Simulation summary

compound; space group; case; theory; volume [Å³/atom]
orthorhombic InGa3As4; Pmm2; biaxial ε_∥ = -0.5%, (010) plane; HISS; 23.5
trigonal HfTi2SnC4; P3m1; -; SevenNet-0 (machine-learned potential); 14.5
tetragonal Al2CS; I-42d; -; MACE-MPA-0 (machine-learned potential); 15.1
hexagonal Si2CGe; P6_3mc; biaxial ε_∥ = -1.5%, (0001) plane; GGA-PBEsol; 14.7